Simulation summary

aqueous-phase Si–O bond cleavage by H2O, aided by H₃PO₄, in the SiO_xN_y model cluster Si(OSiH₃)₂(NH₂)-OSiH₃ (3 extra explicit H2O, [etchant] = 1 M, associative pathway) was studied in LC-ωPBE-D3(BJ)/SMD//B3LYP-D4 (remark: this method missed its lab check), where its Gibbs energy of the product complex relative to the separated reactants (25 °C) equals 4.4 kJ/mol.
the reaction CHNH2* → CNH2* + H* on Si-terminated TaSi2(10-12) was studied in rev-vdW-DF2 (remark: the surface itself rearranges), where its C-H distance in the transition state (breaking bond) equals 1.61 Å, its magnitude of the transition state's imaginary frequency (rigid slab) equals 1091 cm-1, its net Bader charge on the adsorbate in the transition state equals -1.27 e and its zero-point correction to the forward barrier equals -0.15 eV.
an isolated pair of neutral Se and Ba atoms (lowest electronic state found, head-on collision, by centre-of-mass energy) was studied in scalar-relativistic MP2 (remark: not checked against measurements), where its distance of closest approach (at 1 eV) equals 2.040 Å, its distance of closest approach (at 3 eV) equals 1.959 Å, its distance of closest approach (at 10 eV) equals 1.779 Å, its distance of closest approach (at 30 eV) equals 1.530 Å, its distance of closest approach (at 100 eV) equals 1.221 Å and its distance of closest approach (at 300 eV) equals 0.938 Å.
Within DFT (r2SCAN), a substitutional Ga impurity adjacent to a substitutional As impurity in diamond cubic silicon [No. 227] (most stable geometry for each charge state) is found to have a relaxation volume (charge 0) of 4.9 Å³, a slope of the formation energy with tensile biaxial strain in the (001) plane (charge 0) of -37 meV/% and a slope of the formation energy with tensile strain under uniaxial stress along [110] (charge 0) of -18 meV/%.
Within DFT (r2SCAN), a Si vacancy in dinickel silicide (Ni₂Si) [No. 62] is found to have a relaxation volume (192-site supercell) of -6.1 Å³ and a distance from the vacant site to the nearest Ni atom of 2.17 Å.
Within r²SCAN+rVV10, isolated Mn atom on substrate-free 1T-SnS₂ single layer with a cross-layer S vacancy pair on nearest-neighbour top and bottom sites (remark: this method missed its lab check; a lower state that displaces an atom of the sheet isn't counted) is found to have a binding energy (at its deepest site, against the free atom, positive if bound) of 3.79 eV, an energy relative to bulk Mn (at its deepest site) of -0.34 eV and an energy relative to an adatom on the pristine sheet (at its deepest site) of -0.51 eV.
Within ωB97X-D3(BJ), gaseous Se(SiH3)Cl⁻ (doublet, anion of: chloro(silyl)selenium) is found to have a zero-point energy of 0.722 eV, a lowest harmonic wavenumber of 78 cm-1 and a highest harmonic wavenumber of 2229 cm-1.
the clean m-HfO₂(-111) surface with an adsorbed Pt_3 cluster (most stable configuration found, no reaction with the surface) was studied in DFT (PBEsol) (remark: the same calculation in r2SCAN+rVV10 missed its lab check; the program warned about an electronic state), where its binding energy per atom against free atoms (positive if bound) equals 4.50 eV.
Si–O bond cleavage in Si(OSiH₃)(OH)₂-OSiH₃ (a cluster model of SiO₂) by NH₃ in aqueous solution (3 extra explicit H2O, [etchant] = 1 M, associative pathway) was studied in ωB97M-V/C-PCM//B3LYP-D4 (remark: this method missed its lab check), where its Gibbs energy of the third intermediate relative to the separated reactants (adduct, 25 °C) equals 103.2 kJ/mol, its Gibbs energy of the fourth transition state relative to the separated reactants (Si-O breaks, 25 °C) equals 114.2 kJ/mol and its Gibbs energy of the product complex relative to the separated reactants (25 °C) equals 62.0 kJ/mol.
Within rev-vdW-DF2, CCCC adsorbed on CoSi(100) exposing both Co and Si atoms is found to have a net Bader charge on the adsorbate of -1.74 e, a work function change on adsorption (one adsorbate per 1.17 nm²) of 0.31 eV and a highest harmonic wavenumber of the adsorbate of 1741 cm-1.
A Zn atom (neighbours O at 1.91, 2.02, 2.16 and 2.16 Å; H at 1.73 Å; nearest metal In at 2.98 Å; 1.73 Å from the defect) at an O vacancy holding one H (charge -1; as H on metal; the missing O was bonded to 2 In, 1 Ga and 1 Zn; nearest metals Zn at 1.8 Å, In at 1.8 Å, Zn at 2.5 Å, In at 2.7 Å and In at 3.5 Å) in amorphous indium gallium zinc oxide with an atomic ratio of In:Ga:Zn = 4:1:1 was studied in HSE06 ΔSCF on r²SCAN geometries (remark: not checked against measurements; a learned potential made the glass; it may ionize in a larger cell; metals trap two of the electrons, and in HSE06 such forms are almost never as stable as charge +1; without the cell's charged background, about 0.2 eV higher per unit of positive charge), where its core-level Zn 2p binding-energy shift (relative to its element's mean in the defect-free film) equals -0.04 eV.
polar orthorhombic (Pca21) Hf0.5Zr0.5O2 with La on 12.5% of the cation sites and compensating vacancies on 3.12% of the O sites ((001) film at +2% biaxial strain, one quasi-random Hf14Zr14La4O62 cell, single domain, axis 1 the long one and 3 along the polarization as counted from fluorite) was studied in DFT-LDA (remark: not checked against measurements; the polar phase is strongly distorted), where its piezoelectric constant e33 equals -1.23 C/m², its piezoelectric constant e31 equals -1.26 C/m², its piezoelectric constant e32 equals -1.54 C/m², its piezoelectric constant e15 equals -0.10 C/m² and its piezoelectric constant e24 equals 0.58 C/m².
The reaction La(CH3)* + F* + CH4(g) → La(CH3)2* + HF(g) at a top La atom (originally bonded to 9 F) on (0001)-oriented LaF₃ surface (periodic surface cell, 1.33 nm² in area) was studied in RPBE//r²SCAN+rVV10 (remark: not checked against measurements), where its reaction energy of the ligand's uptake equals 3.14 eV.
The reaction Hf(MeCp)2Me(OMe) → Hf(MeCp)2(OMe)* + Me* (Hf(MeCp)2Me(OMe) = methoxo(methyl)bis(methylcyclopentadienyl)hafnium) on m-ZrO₂(-111) hydroxylated with 4.5 bridging OH nm⁻² (1.33 nm² supercell, gas pressure 10 Pa) was studied in transition-state theory on optB88-vdW//r²SCAN+rVV10 (remark: r2SCAN+rVV10 missed its lab check on sticking probabilities; includes a rearrangement of the surface; the product can fall back, so it assumes a further step that takes 1 s; with estimated vibrations), where its log10 of the net rate per site in s⁻¹, ignoring competing reactions (150 °C) equals -0.4, its log10 of the net rate per site in s⁻¹, ignoring competing reactions (250 °C) equals -3.3, its log10 of the net rate per site in s⁻¹, ignoring competing reactions (350 °C) equals -5.5 and its log10 of the net rate per site in s⁻¹, ignoring competing reactions (450 °C) equals -7.1.
Within RPBE on rescaled r²SCAN geometries, a free-standing 1.84 nm thick (110) film of CuAl2 [I4/mcm] (17 atomic layers, both faces Al-terminated and cut 1.35 Å above the next Al layer, with 4.9 N atoms/nm² adsorbed in an ordered layer on the top face) (remark: this method missed its lab check on elements' work functions) is found to have a work function (mean of the top and bottom faces) of 4.37 eV.
Within LAK on r²SCAN geometries, a Ga atom (bonded to 4 O; 3.31 Å from the defect) at an O vacancy (charge +2; the missing O was bonded to 1 In, 1 Ga and 1 Zn; nearest metals Zn at 2.0 Å, Ga at 2.3 Å, In at 2.5 Å, Ga at 3.1 Å and Ga at 3.3 Å) in amorphous InGaZnO₄ (a-InGaZnO₄) (remark: such values missed their lab check; a learned potential made the glass) is found to have a quadrupole coupling C_Q of ⁷¹Ga of -13.6 MHz.
Within LC-ωPBE-D3(BJ)/SMD//B3LYP-D4, the HF-aided breaking of the Si-F bond of Si(OH)₂F-F by H2O under aqueous conditions (3 extra explicit H2O, [etchant] = 1 M, associative pathway) (remark: this method missed its lab check) is found to have a Gibbs energy barrier at 25 °C (largest rise from the reactants or any minimum reached first) of 56.0 kJ/mol and a log10 of the Eyring rate per bond in s⁻¹ (25 °C, 1 mol/L of etchant) of 3.0.
Within CCSD(T)//ωB97X-D3(BJ), the gas-phase EI fragmentation pathway SiHFI₂ + e⁻ → SiHFI + I⁺ + 2e⁻ (remark: not checked against measurements) is found to have a thermochemical threshold energy at 0 K of 13.38 eV.
the reaction Ti(N(CH3)2)3(Cp)* → Ti(cyclo[CCHCHCHCH])(N(CH3)2)3* + H* on Si-terminated C49-TiSi2(021) (axes a < c < b) was studied in r²SCAN+rVV10//rev-vdW-DF2 (remark: the same calculation in rev-vdW-DF2 missed its lab check), where its activation barrier from the adsorbed reactant equals 0.76 eV and its energy of the transition state relative to the gas-phase reactant equals -0.64 eV.
substitutional Co on Si sites at the Σ11 (113)[1-10] STGB in fluorite CoSi₂ (solute coverage 2.13 atoms/nm²) was studied in DFT (PBEsol) (remark: the functionals differ on the solute's moment), where its magnetic moment of the Co solute equals 0.00 μB.
the gas-phase reaction SiF4(PMe3) → SiF4 + PMe3 was studied in r²SCAN-D4//PBE0-D3(BJ) (remark: not checked against measurements), where its bond dissociation enthalpy at 298 K equals 27.2 kJ/mol.
Within rev-vdW-DF2 on r²SCAN+rVV10 geometries, the reaction Si-O + H2O → Si-OH + H-O of one molecule with one Si-O bond in amorphous SiO2 (at one 1.63 Å bond picked as typical, with the attacked Si bonded to 4 O, and the leaving O to 2 Si at an angle of 142° to the bond) (remark: not checked against measurements; a learned potential made the glass) is found to have an energy of the molecule beside the bond before it reacts (relative to the free gas and the empty glass) of -0.37 eV.
Tetrakis(dimethylamido)molybdenum adsorbed on a full inhibitor layer of butanethiol (bound by BuSH → C4H9S* + ½ H2; 5.9 per nm²) on bare Mo(110) surface (1.54 nm² of surface per supercell) was studied in rev-vdW-DF2//r²SCAN+rVV10 (remark: not checked against measurements), where its molecular adsorption energy (negative if bound) equals -0.41 eV.
Within B3LYP-D4/C-PCM with no outer waters, [Cu(C₂H₂N₃)(H₂O)₅]⁺(aq) (octahedral, doublet, ligand bound by 1 ring N; ligand, in any protonation state: 1,2,4-triazole) is found to have a bond length from Cu to the ligand's ring N of 1.948 Å, a shortest bond length from Cu to water of 2.024 Å and a longest bond length from Cu to water of 2.352 Å.
Within PBE0-D3(BJ)//ωB97X-D3(BJ), gaseous InMe(OH2) (name: aqua(methyl)indium) (remark: not checked against measurements) is found to have a vertical ionization energy of 7.00 eV, an adiabatic ionization energy of 6.68 eV, an adiabatic electron affinity (the anion is in loosely held pieces) of 0.34 eV and an anion vertical detachment energy (the anion is in loosely held pieces) of 0.53 eV.
the gas-phase ion-pair formation e⁻ + SnHEt3 → SnHEt2⁻ + C2H5⁺ + e⁻ was studied in PBE0-D3(BJ)//ωB97X-D3(BJ) (remark: not checked against measurements), where its thermochemical threshold energy at 0 K equals 9.22 eV.
Within DD-RSH-CAM, a Cl interstitial defect in Al₇ScN₈ [No. 8] (ordered phase of the alloy) (remark: a lower state may be missing; not converged with the cell's size; a charge may not be stable; the carriers may be the host's own; the guest may have taken a host atom's site; this method missed its lab check) is found to have a transition level above valence band (+4/+3) of 0.19 eV and a transition level below conduction band (+4/+3) of 5.82 eV.
Within DFT (r2SCAN), a Ga atom (bonded to 5 O; 3.78 Å from the defect) at interstitial H (charge -1; as H on metal; nearest metals Ga at 1.6 Å, Ga at 2.4 Å, Zn at 2.4 Å, Ga at 2.8 Å and Zn at 2.9 Å) in amorphous indium gallium zinc oxide with an atomic ratio of In:Ga:Zn = 1:3:2 (remark: not checked against measurements; a learned potential made the glass; usually not the lowest form at this charge; includes a lasting rearrangement of the glass; without the cell's charged background, about 0.2 eV higher per unit of positive charge; with the core hole its sign may differ) is found to have an initial-state Ga 1s binding-energy shift (relative to its element's mean in the defect-free film) of 0.17 eV and an initial-state Ga 1s binding-energy shift (relative to the same atom without the defect) of 0.14 eV.
An ordered monolayer of the amine C4H11N (R-NH2 → RNH2*, R = butyl) on clean anatase TiO₂(101) surface (2-molecule cell, 3.45 molecules/nm²) was studied in BEEF-vdW on rev-vdW-DF2 geometries (remark: this kind of calculation missed its lab check; such changes were mostly too negative), where its change in work function on coating (the step in the vacuum level, with no band bending) equals -2.16 eV.
Within DFT (r2SCAN), V_O–F complex near the a-Al₂O₃/a-InGaZnO₄ interface (at a depth of 1.4 Å in amorphous Al₂O₃ from interface 2) (remark: one site in one model; shallow levels aren't counted) is found to have a stable charge across the gap of amorphous InGaZnO4 of 1 e.
the gas-phase dissociation SbMe2(NCO)⁻ → SbMe(NCO)⁻ + CH3 was studied in ωB97M-V//ωB97X-D3(BJ) (remark: not checked against measurements), where its dissociation energy at 0 K equals 1.55 eV.
A H interstitial defect adjacent to a N-on-O substitution in hafnon (hafnium silicate) (charge -1, spin 1/2, about C1 symmetry, nucleus: O with 1 Si at 1.61 Å and 2 Hf at 2.21 Å, 2.21 Å from the atom with the most spin) was studied in hybrid DFT (HSE06) (remark: this charge is never the stable one), where its net p spin on the atom (in its PAW sphere) equals -0.001 electrons.